DFT results

Q: What does PET-OMat-S+D3(BJ) (machine-learned potential) give for InSbSeTe2 (space group R3m)?
A: The Hill shear modulus is 9.69 GPa, the Hill-averaged Young's modulus is 26.64 GPa, the single-crystal elastic constant C11 is 66.21 GPa, the single-crystal elastic constant C12 is 36.21 GPa, the single-crystal elastic constant C13 is 25.87 GPa and the single-crystal elastic constant C33 is 34.78 GPa.

Q: What does revPBE give for the neutral v_{Cd} defect in CdAl₄ (space group R-3m, No. 166) (cell size N_atoms = 35)?
A: The DOS within ~0.4 eV of EF is 0.378 states/eV per atom.

Task: estimate the DFT (r2SCAN) result for the Sn_{Al} defect (next to 6 Al and 6 Cu) in eta2-AlCu (space group C2/m, No. 12) (doped with 20% tin).
Answer: DOS within ~0.4 eV of EF 0.226 states/eV per atom

Q: What does HSE06@PBE give for the (11-20) surface plane of ordered Cd₀.₅Zn₀.₅S (space group R3m, No. 160) (4.0 Å thick film)?
A: The electron affinity (EA) is 3.46 eV.